Calculated properties

An O atom (bonded to 1 In and 2 Zn at 1.90 to 2.01 Å) in reduced-density amorphous InGaZnO4 (ρ = 5.24 g cm⁻³) (defect-free, melt-quenched sample 6) was studied in r²SCAN with semicore states (remark: such values missed their lab check; a learned potential made the glass), where its electric quadrupole coupling constant C_Q of the O-17 nucleus equals 5.72 MHz.